Computed values

Al substituting for Zn in Ni3ZnC (Pm-3m) (1 in 8) was studied in HSE06, where its energy of substitution equals -1.1 eV. Within r2SCAN+rVV10+SOC, Ru substituting for Sn in fluorite-type PtSn2 (Fm-3m) (1 in 16) (remark: doubtful) is found to have an energy of substitution of 1.8 eV. Hf-site Mg in B1 HfN (substituted fraction x = 1/27) was studied in rev-vdW-DF2 (remark: doubtful: it includes the strain energy of another functional's geometry), where its energy of substitution equals 1.0 eV. Ti-site Zr (7-fold site) in Ni1 Pd1 Si4 Ti2 (No. 6) (substituted fraction x = 1/8) was studied in r2SCAN, where its energy of substitution equals -0.3 eV.